How well do first-principles methods describe CsBiS2 (P21/c)?

### Band gap
| source | value | notes |
|---|---|---|
| HSE06 hybrid DFT | 2.65 eV | calculated |
| r2SCAN meta-GGA | 2.17 eV | calculated |
| expt. | 1.43 eV | β, CsSbS2 type |